* Fe2GeO4 (Fd-3m): Meep, on r²SCAN+U with the gap of HSE06 wire-grid extinction ratio at 193 nm 17.8 dB, wire-grid transmittance at 193 nm 40 %
* intermetallic Dy2CoGa6 (Fm-3m): Meep, on r²SCAN wire-grid extinction ratio at 193 nm 16.6 dB, wire-grid transmittance at 193 nm 34 %
* intermetallic NaCd2Bi2 (P4/nmm): Meep, on r²SCAN+rVV10 wire-grid extinction ratio at 193 nm 4.9 dB, wire-grid transmittance at 193 nm 25 %
* TaNb3Ga2C2 (P3m1), gap: HSE06, wavelength: 193, period: 100, width: 30, height: 150: Meep, on r²SCAN wire-grid extinction ratio at 193 nm 24.6 dB, wire-grid transmittance at 193 nm 32 %
* Ba3P2S8 (P-3m1): Meep, on r²SCAN with the gap of HSE06 wire-grid extinction ratio at 193 nm 39.8 dB, wire-grid transmittance at 193 nm 19 %
* praseodymium palladium arsenide (Pr2Pd12As7) (P-3): Meep, on r²SCAN wire-grid extinction ratio at 193 nm 22.9 dB, wire-grid transmittance at 193 nm 28 %
* Ba3InO (Imma), gap: HSE06, wavelength: 193, period: 100, width: 30, height: 150: Meep, on r²SCAN wire-grid extinction ratio at 193 nm 3.4 dB, wire-grid transmittance at 193 nm 19 %
* Cu3InO6 (Cmmm): Meep, on r²SCAN+U with the gap of HSE06 wire-grid extinction ratio at 193 nm 6.1 dB, wire-grid transmittance at 193 nm 26 %
* intermetallic Fe8Co (I4/mmm): Meep, on r²SCAN wire-grid extinction ratio at 193 nm 6.2 dB, wire-grid transmittance at 193 nm 22 %
* hexagonal Gd(OH)3: Meep, on r²SCAN with the gap of HSE06 wire-grid extinction ratio at 193 nm 4.7 dB, wire-grid transmittance at 193 nm 73 %
* Th3C2O (Immm): Meep, on r²SCAN+rVV10 wire-grid extinction ratio at 193 nm 33.7 dB, wire-grid transmittance at 193 nm 28 %
* Mn2GeO4 (Imma): Meep, on r²SCAN with the gap of HSE06 wire-grid extinction ratio at 193 nm 16.3 dB, wire-grid transmittance at 193 nm 42 %